We ran r²SCAN shifted to the HSE06 gap on tetragonal Cu1 F6 Hg1 Rb2 (I4/mmm) and found that its refractive index at 589 nm (across c) is 1.62 and its refractive index at 589 nm (along c) is 1.70.

We ran r²SCAN+U on orthorhombic Ba1 Fe2 O5 Y1 (Pmma) and found that its mean Bader charge (Ba) is 1.56 e, its mean Bader charge (Y) is 2.25 e, its mean Bader charge (Fe) is 1.58 e and its mean Bader charge (O) is -1.39 e.

When YMg6Zn6 (Immm) is calculated with DFT (r2SCAN), the mean Bader basin volume (Y) is 19.6 Å³, the mean Bader basin volume (Mg) is 7.8 Å³ and the mean Bader basin volume (Zn) is 27.3 Å³.

When monoclinic K2 O6 Pu1 Rb2 (C2/m) is calculated with r²SCAN shifted to the HSE06 gap, the refractive index at long wavelengths is 1.82, the electronic permittivity is 3.32, the refractive index at 589 nm is 1.89, the birefringence at long wavelengths is 0.031, the birefringence at 589 nm is 0.040 and the onset of direct absorption at 1 per μm is 3.84 eV.

We ran DFT (r2SCAN) on Y3Ru3Al (Cmcm) and found that its field gradient Vzz (Al) is 4.23 ×10²¹ V/m², its field gradient's asymmetry (Al) is 0.59, its quadrupole coupling size (Al) is 15.0 MHz and its highest NQR line (Al) is 4.25 MHz.

When CsCl-type PuAs is calculated with DFT (r2SCAN), the states at the Fermi level per eV per atom of its element (Pu 6d) is 0.21, the states at the Fermi level per eV per atom of its element (Pu 5f) is 1.21, the states at the Fermi level per eV per atom of its element (As 4s) is 0.001 and the states at the Fermi level per eV per atom of its element (As 4p) is 0.065.

We ran r²SCAN+rVV10 on tetragonal Ba1 Bi2 In6 (P4/mmm) and found that its resistivity times mean free path along worst axis is 18.7 ×10⁻¹⁶ Ω m².

When cubic Ga12 Lu4 Ni1 (Im-3m) is calculated with DFT (r2SCAN), the nearest neighbours (Ni–Ga) is 2.41 Å, the nearest neighbours (Ga–Ga) is 2.75 Å and the nearest neighbours (Lu–Ga) is 2.97 Å.

We ran r²SCAN+rVV10 on C5H4Br13Cu5N (P-1) and found that its formation energy is -0.25 eV per atom.

We ran DFT (r2SCAN) on tetragonal Ga6 Sm1 (P4/nbm) and found that its states at the Fermi level is 0.12 per eV per atom.

We ran DFT (r2SCAN) on hexagonal Cr3 Cu1 Ta2 (P63/mmc) and found that its permittivity at 633 nm (ε1) is 0.65 and its permittivity at 633 nm (ε2) is 35.

We ran DFT (r2SCAN) on Na2UHfSe4 (P2/m) and found that its states at Fermi level with spin-orbit coupling is 0.41 per eV per atom.

When monoclinic In2 Pd8 Sc1 (C2/m) is calculated with DFT (r2SCAN), the calculated band gap is 0.00 eV.

We ran r²SCAN shifted to the HSE06 gap on orthorhombic F4 Mg1 Sn1 (Cmc21) and found that its refractive index at 589 nm (along a) is 1.69, its refractive index at 589 nm (along b) is 1.68 and its refractive index at 589 nm (along c) is 1.67.

When tetragonal Hf1 La3 Pd12 (P4/mmm) is calculated with DFT (r2SCAN), the mean Bader charge (La) is 1.46 e, the mean Bader charge (Hf) is 1.85 e and the mean Bader charge (Pd) is -0.52 e.

When trigonal Ba1 Cl6 Cr1 Tl1 (P-31c) is calculated with r²SCAN+U+rVV10, the quadrupole coupling size (Cl) is 22.6 MHz and the highest NQR line (Cl) is 11.5 MHz.

When orthorhombic Rh1 Si2 Y1 (Cmcm) is calculated with DFT (r2SCAN), the formation energy is -0.99 eV per atom.

When tetragonal Ga4 Mg1 Y5 (P4/mmm) is calculated with DFT (r2SCAN), the plasma frequency is 3.12 eV, the rms Fermi velocity is 4.27 ×10⁵ m/s, the resistivity times mean free path is 24.3 ×10⁻¹⁶ Ω m², the lowest plasma frequency is 2.41 eV, the highest plasma frequency is 3.42 eV and the resistivity times mean free path along best axis is 20.2 ×10⁻¹⁶ Ω m².

When orthorhombic P2 Rb2 Ti1 (Ibam) is calculated with r²SCAN+rVV10, the quadrupole coupling size (Ti) is 30.9 MHz, the highest NQR line (Ti) is 6.63 MHz, the field gradient Vzz (P) is 3.98 ×10²¹ V/m² and the field gradient's asymmetry (P) is 0.26.

We ran DFT (r2SCAN) on hexagonal Al3 Cu1 Ge2 Hf3 (P-62m) and found that its quadrupole coupling size (Cu) is 10.8 MHz, its highest NQR line (Cu) is 5.38 MHz, its field gradient Vzz (Al) is -1.23 ×10²¹ V/m², its field gradient's asymmetry (Al) is 0.92, its quadrupole coupling size (Al) is 4.35 MHz and its highest NQR line (Al) is 1.17 MHz.

When hexagonal La6 Rh1 Sb2 (P-62m) is calculated with r²SCAN+rVV10, the net magnetic moment is 0.17 μB per atom.

We ran DFT (r2SCAN) on Ba4Mg3Ag (P4/mmm) and found that its bulk modulus is 18 GPa.

When tetragonal At1 Np1 O1 (P4/nmm) is calculated with r²SCAN+rVV10, the hole mass (in the ab plane) is 6.8 m_e.

When hexagonal In1 La1 Y1 (P63/mmc) is calculated with DFT (r2SCAN), the formation energy is -0.48 eV per atom.

We ran DFT (r2SCAN) on Na3CeU2N6 (C2/m) and found that its electron density of states mass is 7.6 m_e, its effective density of conduction states at 300 K is 5.2e+20 per cm³, its distance to the next conduction band of its spin is 0.00 eV, its hole mass is 31 m_e, its hole density of states mass is 13 m_e and its effective density of valence states at 300 K is 1.2e+21 per cm³.

When monoclinic Ca3 Sn4 Te8 (C2/m) is calculated with r²SCAN+rVV10, the band centre from the Fermi level (filled shells, Te 5p) is -2.28 eV.

When rhombohedral ordered Zr0.5Ti1.5Se3 (R-3) is calculated with DFT (r2SCAN), the nearest neighbours (Ti–Se) is 2.60 Å and the nearest neighbours (Zr–Se) is 2.69 Å.

When monoclinic H2 Na1 O8 P2 V1 (C2/c) is calculated with r²SCAN+U, the elastic constant (C46) is 9.7 GPa.

When tetragonal Ba1 Mg1 Sn3 (I-4m2) is calculated with DFT (r2SCAN), the bulk modulus is 38 GPa.

When tetragonal Hf1 Ir2 La1 Ta1 (I-4m2) is calculated with DFT (r2SCAN), the calculated band gap with spin-orbit coupling is 0.00 eV.

When Sr3Rh7Zn2 (R-3m) is calculated with DFT (r2SCAN), the shear modulus is 47.3 GPa, the Young's modulus is 126 GPa, the Poisson ratio is 0.33, the density is 8.53 g/cm³, the hydrostatic bulk modulus is 124 GPa and the universal anisotropy index is 0.22.

When Tl2MnSnSe4 (I-42m) is calculated with r²SCAN+rVV10, the mean Bader basin volume (Tl) is 27.5 Å³, the mean Bader basin volume (Mn) is 14.9 Å³, the mean Bader basin volume (Sn) is 19.8 Å³ and the mean Bader basin volume (Se) is 32.0 Å³.